Task: estimate the HSE result for Ba5Se2S2Te in Cm.
Answer: mean distance from Se to its 6 nearest neighbours 3.322 Å and mean distance from S to its 6 nearest neighbours 3.268 Å